{"compound": "Ba2Mg2Sb3", "space_group": "#12", "method": "PET-OMat-S (machine-learned potential)", "bulk modulus B_0 [GPa]": 32}
{"compound": "Zr2Mo3Ni", "space_group": "#166", "method": "SevenNet-l3i5 (machine-learned potential)", "bulk modulus B_0 [GPa]": 170}
{"compound": "Mg5Be2Se3Te4", "space_group": "#160", "method": "PET-OMat-S+D3(BJ) (machine-learned potential)", "bulk modulus B_0 [GPa]": 47}
{"compound": "SrLi2Ni", "space_group": "#63", "method": "HSE06", "bulk modulus B_0 [GPa]": 25}
{"compound": "WAs4", "space_group": "C2/c", "method": "PBEsol", "bulk modulus B_0 [GPa]": 107}
{"compound": "Sr2AgSn", "space_group": "#11", "method": "PET-OMat-S (machine-learned potential)", "bulk modulus B_0 [GPa]": 27}
{"compound": "Mg5Ag6Ga", "space_group": "#71", "method": "PET-MAD-S 1.6 (machine-learned potential)", "bulk modulus B_0 [GPa]": 70}
{"compound": "BaAl4Se7", "space_group": "#15", "method": "MACE-MPA-0 (machine-learned potential)", "bulk modulus B_0 [GPa]": 32}
{"compound": "B2 NiTi", "method": "LDA", "bulk modulus B_0 [GPa]": 191, "experiment": "bulk modulus 140 GPa (B2)"}
{"compound": "PuGe3", "space_group": "#221", "method": "MACE-MPA-0 (machine-learned potential)", "remark": "not the ground state", "bulk modulus B_0 [GPa]": 83}
{"compound": "PdNi2In", "space_group": "#123", "method": "PET-OMat-S (machine-learned potential)", "bulk modulus B_0 [GPa]": 149}
{"compound": "Zr2MnSi2", "space_group": "#12", "method": "PBEsol", "bulk modulus B_0 [GPa]": 166}